Calculated properties

When monoclinic K2PrNdSe4 (space group No. 10) is calculated with r2SCAN+rVV10, the average net Bader charge per K atom is 0.80 e, the average net Bader charge per Pr atom is 1.90 e, the average net Bader charge per Nd atom is 1.89 e and the average net Bader charge per Se atom is -1.35 e.